[GGA-PBE] ZrV3 intermetallic (Fm-3m): formation energy = 0.19 eV/atom
[r²SCAN] C4Si3Sn (P-43m): directional harmonic mean hole mass ⟨1/mh*⟩⁻¹ = 0.601 m₀, maximum phonon frequency at Γ (simulation cell) = 806.5 cm-1, formation energy referenced to the F-43m phases of SiC and SnC = 103.9 meV/atom
[r²SCAN] platinum palladium silicide Pt5PdSi3 (C2): near-Fermi-level density of states (DOS, window half-width ≈ 0.4 eV) = 0.269 states/eV per atom
[GGA-PBE] tantalum niobium oxide TaNbO5 (Pmm2), Sn_{Ta} center (5-fold site), substitution level 1/4 (remark: doubtful): total spin magnetic moment of the cell = 0.179 Bohr magnetons, largest atomic spin magnetic moment = 0.018 Bohr magnetons
[DFT-LDA] 2H-AgCoO2, (11-20) surface plane, film thickness 5.7 Å (remark: doubtful: it includes the strain energy of another functional's geometry): surface energy per unit area = 1.86 J/m²
[PBE+D3(BJ)] trigonal Te, Bi_{Te} center, biaxial ε∥ = +1.2% on (0001), doping level 1/27: ΔE_sub = -0.22 eV
[HSE] β-N4Si3, (0001) surface plane, film thickness 7.3 Å: electron affinity (EA) = 3.42 eV [experiment: N4Si3 (amorphous): electron affinity 2 eV]
[PET-OMat-S (machine-learned potential)] scandium gallium oxide ScGaO3 (R3c), Li_{i}^{×} center, pure-element reservoirs, 40-atom supercell: E_f = -0.51 eV